DFT results

| Crystal | Case | Method | Remark | Result |
|---|---|---|---|---|
| gaseous Ir(OH) | name: hydroxoiridium | PBE0-D3(BJ)//ωB97X-D3(BJ) | not checked against measurements; a ground state's spin is unsure | adiabatic electron affinity 1.23 eV |
| gaseous Si(iBu)Cl3 | name: trichloro(isobutyl)silane | B2GP-PLYP-D3(BJ)//ωB97X-D3(BJ) | - | adiabatic electron affinity 0.27 eV |
| gaseous BH(NH2) | name: amidohydridoboron | B2GP-PLYP-D3(BJ)//ωB97X-D3(BJ) | not checked against measurements; more diffuse functions might bind the anion more; the ion is at best metastable | adiabatic electron affinity -0.26 eV; anion vertical detachment energy -0.03 eV |
| gaseous Ni(MeCp)2 | name: bis(methylcyclopentadienyl)nickel | B2GP-PLYP-D3(BJ)//ωB97X-D3(BJ) | not checked against measurements | adiabatic electron affinity 1.15 eV |